Calculated properties

MgScGaO4 (11-20) (R3m), 6.6 Å film | PBEsol | ionization energy 5.9 eV
2H-CdI2 (P-3m1) | LDA | hole mass (harmonic mean over directions) 0.659 m_e